Computed values

* Ta-Nb-V compound Ta$_{3}$NbV (C2/m), (010)-oriented surface, thickness t = 9.1 Å: TASK work function φ 4.5 eV
* Ni-Au-In-Sn compound Ni$_{3}$Au$_{3}$InSn$_{5}$ (P3m1), neutral gold vacancy (site 1 of 3), 36 atoms/cell: DFT-r2SCAN mean radial displacement of the defect's first coordination shell (positive outward) -0.084 Å, maximum host-atom displacement Δr$_{max}$ 0.109 Å
* Ni-Al compound Ni$_{3}$Al$_{2}$ (Fdd2), (100)-oriented surface, thickness t = 6.3 Å: DFT-PBEsol DOS within ~0.2 eV of E$_{F}$ 0.669 states/eV per atom
* Y$_{2}$Cr$_{2}$C$_{3}$ (yttrium chromium carbide) (C2/m): DFT-PBEsol DOS within ~0.2 eV of E$_{F}$ 0.649 states/eV per atom
* Al$_{2}$Ag$_{2}$S$_{3}$Te (C2), substitutional arsenic on the sulfur site (site 1 of 2), substituted fraction x = 1/12: r²SCAN+rVV10 (remark: doubtful) total magnetic moment per cell 0.333 Bohr magnetons, maximum spin magnetic moment on a single atom 0.080 Bohr magnetons
* SrCaHgP2 (Cmc21), (010) surface, 8.3 Å film: r²SCAN+D4 ionization potential (IP) 2.6 eV
* A15 V3Pd (Pm-3n), Zn substituting for V, 1 in 24: DFT-r2SCAN DOS within ~0.4 eV of E$_{F}$ 1.140 states/eV per atom
* LaBiO$_{3}$ (lanthanum bismuth oxide) (R$\bar{3}$): HSE03 computed smallest direct gap 3.783 eV